{"compound": "Ti2Ga5", "space_group": "P4/mbm", "system": "(101) surface", "method": "r2SCAN", "surface energy [J/m2]": 1.5}
{"compound": "perite PbBiO2Cl", "system": "(010) face", "method": "G₀W₀@r²SCAN, with the vacuum from r²SCAN", "ionisation energy by G0W0 [eV]": 7.60, "electron affinity by G0W0 [eV]": 4.11}
{"compound": "LaAuO2", "space_group": "P63/mmc", "method": "HSE06", "calculated band gap [eV]": 3.8}
{"compound": "YPd2Ga", "space_group": "Pnma", "system": "(201) face", "method": "r2SCAN", "surface energy [J/m2]": 1.4}
{"compound": "ErCu2Ge2", "space_group": "I4/mmm", "method": "r2SCAN", "shear modulus [GPa]": 61, "Young's modulus [GPa]": 155}
{"compound": "Ca3Ir4Ge4", "space_group": "I-43m", "method": "PBEsol", "bulk modulus [GPa]": 132}
{"compound": "cotunnite HfO2", "space_group": "Pnma", "method": "r2SCAN", "net moment [μB/atom]": 0.0}
{"compound": "monoclinic gallium sesquisulfide", "space_group": "Cc", "method": "r²SCANh", "net moment [μB/atom]": 0.0}
{"compound": "CaBe2Ge2-type CeNi2As2", "system": "(112) face", "method": "r2SCAN", "adsorption energy of O by r2SCAN [eV]": -1.00, "adsorption energy of C by r2SCAN [eV]": 2.18, "adsorption energy of C less that of O by r2SCAN [eV]": 3.182}
{"compound": "LiMnF6", "space_group": "R-3", "method": "r²SCAN+rVV10", "volume [Å³/atom]": 11}
{"compound": "AuZr15O32", "space_group": "I-42m", "system": "(101) face", "method": "r2SCAN", "surface energy [J/m2]": 1.4}
{"compound": "CaPt7(SO4)8", "space_group": "P-1", "system": "(102) face", "method": "r2SCAN", "remark": "may be polar", "surface energy [J/m2]": 0.6}
{"compound": "Tl2Cu2SnTe4", "space_group": "Ibam", "system": "(001) surface", "method": "r²SCAN+rVV10", "remark": "perhaps lowered by a distortion", "surface energy [J/m2]": 0.3}
{"compound": "LaCrO3", "space_group": "R-3c", "system": "neutral O vacancy, O-rich", "method": "r2SCAN", "defect formation energy [eV]": 5.5}
{"compound": "alpha-titanium", "method": "PBEsol", "energy of formation [eV/atom]": 0.0}
{"compound": "Ag2CuTaTe4", "space_group": "P-42m", "method": "r²SCAN+rVV10", "net moment [μB/atom]": 0.0}
{"compound": "B2 YCd", "space_group": "Pm-3m", "system": "(211) surface", "method": "r2SCAN", "surface energy [J/m2]": 1.2}
{"compound": "In17GaMo3O36", "space_group": "P1", "method": "HSE06", "net moment [μB/atom]": 0.0}
{"compound": "AgAlO2 (silver aluminum oxide)", "space_group": "Pna21", "system": "(210) face", "method": "r2SCAN", "surface energy [J/m2]": 1.3}
{"compound": "BaSr2Au8Sn3", "space_group": "C2/m", "method": "r2SCAN", "bulk modulus [GPa]": 61}
{"compound": "BaBiHf7O16", "space_group": "P1", "system": "(11-1) face", "method": "r2SCAN", "remark": "may be polar", "surface energy [J/m2]": 0.9}
{"compound": "SbTeSe4", "space_group": "P2/m", "system": "compare: mixture", "method": "LDA against the same mixture relaxed again", "energy in LDA above the mixture of its competing phases [meV per atom]": 31}
{"compound": "GdCdIn2", "space_group": "Cmcm", "method": "r2SCAN", "largest atomic moment [μB]": 7.23, "magnetisation [T]": 0.00, "size of the spin polarisation at Fermi level [%]": 0.00, "lead of parallel spins over the best other order [meV per magnetic atom]": -31}
{"compound": "V4SiC2", "space_group": "Cmcm", "system": "interstitial O", "method": "r2SCAN", "binding energy of one added O atom [eV]": 0.90, "volume that one added O atom takes up [Å³]": 8.7, "change of the cell's net moment with one O atom added [μB]": 0.00}
{"compound": "YGaTeO6", "space_group": "P-31c", "system": "point defect v_{O}^0", "method": "r2SCAN", "change of the net moment by a vacancy [μB]": 0.00}
{"compound": "Ba3Ta2O8", "space_group": "R-3m", "method": "a fit to the RPA's screening (on r²SCAN's bands)", "inverse range of the screening [Å⁻¹]": 1.36}
{"compound": "Mo3Re2C", "space_group": "P4132", "system": "compare: mixture", "method": "RPBE against the same mixture relaxed again", "energy in RPBE above the mixture of its competing phases [meV per atom]": 75}
{"compound": "B2 PdCu", "space_group": "Pm-3m", "method": "r2SCAN", "net moment [μB/atom]": 0.0}
{"compound": "antifluorite Rb2S", "space_group": "Fm-3m", "method": "r²SCAN+rVV10", "calculated band gap [eV]": 2.3}
{"compound": "cubic gallium antimonide", "method": "r2SCAN", "volume [Å³/atom]": 29}
{"compound": "Ta4Ni3", "space_group": "P6/mmm", "method": "PBEsol", "volume [Å³/atom]": 14}
{"compound": "Al2TeS2", "space_group": "I41md", "method": "G0W0 with spin-orbit coupling", "calculated band gap [eV]": 4.1}